crystal & symmetry & system & theory & remark & result \\
\hline
Te$_2$W & - & 2D sheet, in-plane ε$_{xx}$ = ε$_{yy}$ = -0.75% & PBE & - & ⟨d$_{NN}$⟩ 2.739 angstrom; thickness d from the bottommost to the topmost atom 3.657 angstrom; shortest W–X distance (X in the first shell) 2.739 angstrom; largest W–ligand distance in the first coordination shell 2.739 angstrom \\
diamond (C) & - & (001) plane strained biaxially by -3%, remaining dimensions unchanged & PBEsol & - & ⟨d$_{NN}$⟩ 1.509 angstrom; shortest C–X distance (X in the first shell) 1.509 angstrom; largest C–ligand distance in the first coordination shell 1.509 angstrom \\
O$_2$RuS$_2$Sr$_2$ & Imm2 & +1.5% uniaxial deformation along [001], cell otherwise fixed & PBE & - & ⟨d$_{NN}$⟩ 2.334 angstrom; shortest O–X distance (X in the first shell) 1.937 angstrom; largest O–ligand distance in the first coordination shell 2.012 angstrom \\
MoN$_2$Zr & R$\bar{3}$m & cell parameters taken from TiMoN$_2$ & PBEsol & - & ⟨d$_{NN}$⟩ 2.111 angstrom; Zr-site bond length averaged over the 6 nearest neighbours 2.146 angstrom \\
Co$_2$O$_4$PdPt & P2/m & (010) plane strained biaxially by +2.25%, remaining dimensions unchanged & PBE & - & ⟨d$_{NN}$⟩ 1.965 angstrom; shortest Pd–X distance (X in the first shell) 2.072 angstrom; largest Pd–ligand distance in the first coordination shell 2.072 angstrom \\
ordered W$_{0.6}$Mo$_{0.4}$Si$_2$ & Fmmm & +1.2% [100]/[001] shear strain & r2SCAN & - & ⟨d$_{NN}$⟩ 2.586 angstrom; shortest Si–X distance (X in the first shell) 2.573 angstrom; largest Si–ligand distance in the first coordination shell 2.633 angstrom \\
GaGeHSr & P3m1 & cell parameters taken from CaGaGeH & PBE & doubtful & ⟨d$_{NN}$⟩ 2.118 angstrom \\
O$_5$TiW & Pmn2$_1$ & +2.4% [100]/[001] shear strain & PBEsol & - & ⟨d$_{NN}$⟩ 1.807 angstrom; shortest Ti–X distance (X in the first shell) 1.698 angstrom; largest Ti–ligand distance in the first coordination shell 1.698 angstrom \\
RhRu$_2$ & Cmcm & -2.4% uniaxial deformation along [100], cell otherwise fixed & r2SCAN & - & ⟨d$_{NN}$⟩ 2.633 angstrom; shortest Rh–X distance (X in the first shell) 2.632 angstrom; largest Rh–ligand distance in the first coordination shell 2.716 angstrom \\
Al$_3$C$_4$Zr$_2$ & P6$_3$/mmc & +3% [0001]/[11$\bar{2}$0] shear strain & r2SCAN & - & ⟨d$_{NN}$⟩ 2.099 angstrom; shortest Al–X distance (X in the first shell) 1.932 angstrom; largest Al–ligand distance in the first coordination shell 2.062 angstrom \\
As$_3$MoTa & C2/m & +1% uniaxial deformation along [100], cell otherwise fixed & PBE & - & ⟨d$_{NN}$⟩ 2.566 angstrom; shortest Mo–X distance (X in the first shell) 2.542 angstrom; largest Mo–ligand distance in the first coordination shell 2.623 angstrom \\
Ni4Si3Ge & Pm & -2.25% biaxial strain in the (001) plane, other dimensions held & PBE & - & ⟨d$_{NN}$⟩ 2.275 angstrom; shortest Si–X distance (X in the first shell) 2.254 angstrom; largest Si–ligand distance in the first coordination shell 2.676 angstrom \\